- ZrB2 (P6/mmm), dissolved Cr, rich limits set by the pure elements or spontaneous vacancies, ignoring other compounds: RPBE on r2SCAN geometries (remark: the same calculation in r2SCAN missed its lab check; may not be converged with the cell's size; this route is in doubt) Zr-rich equilibrium activation enthalpy of diffusion via V_Zr, with its most stable site as the zero of energy 9.82 eV, equilibrium activation energy for diffusion by the Zr vacancy mechanism, relative to its most stable site (B-rich limit) 6.83 eV